Those unreacted O-H bonds that were held in place (6 per cell) around the step O-WF5* + H2O → O-WF4(OH)* + HF (earlier: WF6 binds at O-H and loses F as HF) on amorphous InGaZnO4 slab bearing 6.9 OH per square nanometer of surface (supercell cross-section 1.2 nm²) was studied in finite-field PBEsol (remark: not checked against measurements; one small patch, and a learned potential made the glass; the product may have lower forms; each bond is taken as a local mode), where its total IR intensity of their stretching modes after the reaction step (electric field normal to the surface) equals 173 km/mol.

A Zn atom (bonded to 4 O; 2.66 Å from the defect) at interstitial H (charge -1; as a hydroxyl; nearest metals Zn at 2.3 Å, Zn at 2.4 Å, Zn at 2.4 Å, Zn at 2.7 Å and Ga at 2.9 Å) in amorphous GaZnO_x (Ga/Zn = 1/2) was studied in r²SCAN (remark: such values missed their lab check; a learned potential made the glass; it may ionize in a larger cell; metals trap two of the electrons, and in HSE06 such forms are almost never as stable as charge +1; includes a lasting rearrangement of the glass), where its ⁶⁷Zn C_Q equals -7.0 MHz and its quadrupolar asymmetry parameter η_Q equals 0.18.

Within rev-vdW-DF2, an ordered monolayer of the carboxylic acid C13H23F3O2 (R-COOH → RCOO* + ½ H2, R = 12,12,12-trifluorododecyl) on clean Al(111) (4.84 molecules/nm², 1 per cell) (remark: this kind of calculation missed its lab check; such tilts were far too large) is found to have an inclination of the molecular tails to the surface normal of 34 degrees.

The band of the Ge-H stretch of GeH bonded to three Ge (5 modes per cell) at the reacting site before the step Ge-H* + SiMe3(NMe2) → Ge-SiMe3* + HNMe2 on Ge(111), with one H on each top Ge atom (1.2 nm² cell) was studied in r2SCAN+rVV10, where its harmonic vibrational frequency (intensity-weighted average) equals 2051 cm⁻¹, its anharmonicity-corrected wavenumber (Morse model) equals 1970 cm⁻¹ and its harmonic wavenumber after deuteration (H → D) equals 1460 cm⁻¹.

Within PBEsol ΔSCF on HSE06 geometries, an O atom (bonded to 1 Zn at 1.91 Å and 2 In at 2.10 to 2.23 Å; 2.7 Å from the defect's centre; 1.5 Å into the amorphous InGaZnO4 from the interface) at Cu on Ga's site with added H (charge 0; spin moment 1 μB; 3.6 Å into the amorphous InGaZnO4 from the interface) in a stack of a-SiO2/a-InGaZnO4 stack (model 2) (remark: atoms' shifts narrowly missed their lab check; one small model of the interface; the mean of any spin-split line; a lower structure may be missing) is found to have an O 1s binding energy shift relative to the average inside the defect-free amorphous InGaZnO4 of -0.56 eV.

Within optB88-vdW//rev-vdW-DF2, the reaction Ir(acac)(CO)2* + O* → Ir(acac)(CO)* + CO2* on Ir(111) precovered with 7.4 O per nm² (1.61 nm² cell, acac: acetylacetonate) (remark: the same calculation in rev-vdW-DF2 missed its lab check on clean surfaces' barriers; the clean surface's value is doubtful; the barrier may be too low, as DFT didn't follow the whole path; the clean surface's cell may differ in width) is found to have a ΔE_TS relative to the clean surface (gas-phase reference for both) of 1.91 eV.

Within PBEsol on r2SCAN geometries, a single interstitial Mo atom in a-Ta3N5 (charge +6, Fermi level at the gap centre, ⟨lowest-energy site⟩ averaged over the simulation cells) (remark: not checked against measurements; a learned potential made the glass) is found to have an insertion energy relative to bulk Mo of -2.90 eV and a solution energy with a gas-phase Mo atom as reference of -10.02 eV.

a bilayer of HfSSe (Se-Hf-S from the bottom) on HfSSe (S-Hf-Se from the bottom) sliding from AbC AbC to AbC BcA stacking (sites labeled bottom to top, uppercase for anions and lowercase for cations) was studied in r2SCAN+rVV10 (remark: not checked against measurements), where its lattice constant (fixed at the monolayer value) equals 3.687 Å, its magnitude of the electrostatic potential difference between the vacua on either side of a lone HfSSe layer on this lattice equals 0.055 V, its E_b (AbC AbC) equals 17.62 meV Å⁻², its sliding barrier relative to AbC AbC stacking equals 25.98 meV per unit cell, its sliding barrier per area out of AbC AbC stacking equals 2.207 meV Å⁻² and its interlayer slip barrier from AbC BcA stacking equals 5.05 meV per unit cell.